Within r²SCAN, NiPt3 (Pmm2, #25) is found to have a product of resistivity and electron mean free path along the least favourable axis of 9.13 ×10⁻¹⁶ Ω m² and a degree of spin polarization of the current of 14 %.
Within r²SCAN, BaRhZnIn (R3m) is found to have a product of resistivity and electron mean free path along the least favourable axis of 27.0 ×10⁻¹⁶ Ω m².
Within r²SCAN, Au (R-3m, #166) is found to have a product of resistivity and electron mean free path along the least favourable axis of 9.58 ×10⁻¹⁶ Ω m².
RuBi4 (P4/nbm, #125) was studied in r2SCAN+rVV10, where its product of resistivity and electron mean free path along the least favourable axis equals 26.7 ×10⁻¹⁶ Ω m².
Within r²SCAN, Cu2AuZn3 (Cmmm) is found to have a product of resistivity and electron mean free path along the least favourable axis of 8.86 ×10⁻¹⁶ Ω m².
SrZnGa (C2/m, #12) was studied in r²SCAN, where its product of resistivity and electron mean free path along the least favourable axis equals 33.9 ×10⁻¹⁶ Ω m².
Within r²SCAN, Hf2CoIn (C2/m, #12) is found to have a product of resistivity and electron mean free path along the least favourable axis of 35.3 ×10⁻¹⁶ Ω m².
Within r²SCAN, CaPd4In6 (P-6m2, #187) is found to have a product of resistivity and electron mean free path along the least favourable axis of 20.0 ×10⁻¹⁶ Ω m².
Sc2NTe (R-3m) was studied in r²SCAN, where its product of resistivity and electron mean free path along the least favourable axis equals 138 ×10⁻¹⁶ Ω m².
Within r²SCAN, ZrRhPdZn (I-4m2, #119) is found to have a product of resistivity and electron mean free path along the least favourable axis of 41.8 ×10⁻¹⁶ Ω m².
Ce2NbReN6 (P21/c, #14) was studied in r²SCAN, where its product of resistivity and electron mean free path along the least favourable axis equals 23.1 ×10⁻¹⁶ Ω m².
Pt2Te3 (R-3m, #166) was studied in r2SCAN+rVV10, where its product of resistivity and electron mean free path along the least favourable axis equals 63.5 ×10⁻¹⁶ Ω m².